Computed values

When the reaction N-H* + N-Zr(NMe2)3* → (N)2Zr(NMe2)2* + HNMe2 (later ligand exchange; following N-H* + Zr(NMe2)4 → N-Zr(NMe2)3* + HNMe2; the grafted Zr is bonded to one NH and one NH2 of the surface) on β-phase Si<sub>3</sub>N<sub>4</sub>(0001) at coverages of 6.0 NH<sub>2</sub> nm⁻² and 6.0 NH nm⁻² (A<sub>cell</sub> = 1.50 nm²) is calculated with r2SCAN+rVV10, the theoretical gap of the thin slab with its surface states (before the step) is 3.28 eV and the theoretical gap of the thin slab with its surface states (at the transition state) is 3.48 eV.